First-principles data

Task: estimate the r2SCAN result for ilmenite-type LiNbO3.
Answer: bulk elastic modulus 91 GPa
As measured, LiNbO3 (trigonal, R3c) has a bulk modulus of 114.9 GPa (single crystal, 293 K, Hill average of single-crystal constants, adiabatic, resonance).

Task: estimate the r2SCAN result for Tl3NbO4 in P63.
Answer: bulk elastic modulus 5 GPa

Q: What does r2SCAN give for Mg5MnRh6 in Cmmm?
A: The bulk elastic modulus is 135 GPa.

Q: What does r2SCAN+rVV10 give for Ca3Ga2Si3O12 in Ia-3d?
A: The bulk elastic modulus is 168 GPa.

Q: What does r2SCAN+U give for LiVSiO4 in Pnma?
A: The bulk elastic modulus is 135 GPa.

Task: estimate the r2SCAN+rVV10 result for Te3Zr2 in R-3, No. 148.
Answer: bulk elastic modulus 58 GPa

Q: What does r2SCAN give for Cu3GeSe4 in Pmn21?
A: The bulk elastic modulus is 71 GPa.

Q: What does r2SCAN+rVV10 give for Na2AgP in Cmcm?
A: The bulk elastic modulus is 37 GPa.